DFT results

GGA-PBEsol run on AgCuSnTe3 [P21/m] finished: mean density of states in a window of roughly ±0.4 eV centred on EF = 0.441 states/eV per atom
GGA-PBEsol run on tetragonal Sc5Ag4Zn [P4/mmm] finished: mean density of states in a window of roughly ±0.2 eV centred on EF = 0.868 states/eV per atom
rVV10 run on monoclinic C7H13ClN2O5 [P2_1/c] finished: calculated energy gap = 4.25 eV
PET-OMat-S (machine-learned potential) run on tetragonal Hf2RuGe2 [P4/mbm] (remark: without LO-TO splitting) finished: highest Γ-point phonon frequency = 277 cm^-1
r²SCAN run on thortveitite-type scandium pyrogermanate finished: formation energy per atom = -2.79 eV/atom
optB88-vdW run on tetragonal CrAl3 [I4/mmm] (remark: not the ground state) finished: net magnetization = 0.52 μB per atom
B1WC run on monoclinic CrMn2I6 [C2/m] finished: net magnetization = 1.56 μB per atom
PET-MAD-S 1.6 (machine-learned potential) run on tetragonal Pb2CdSnS4 [P4mm] finished: V/N = 24.9 Å3/atom